Calculated properties

HSE06 run on β-Si3N4 [P63/m], P on Si's site next to P on Si's site, charge +1, spin 1/2, about C1 symmetry, nucleus: N with 2 P at 1.58 to 2.08 Å and 1 Si at 1.73 Å, 2.08 Å from the atom with the most spin (remark: this charge is never the stable one) finished: smallest-magnitude principal value of the ¹⁴N hyperfine tensor = 122 MHz, nitrogen-14 hyperfine interaction tensor eigenvalue with the middle absolute value = 122 MHz, largest-magnitude principal component of the nitrogen-14 hyperfine interaction = 147 MHz, core polarisation term of the ¹⁴N isotropic HFCC = -6.09 MHz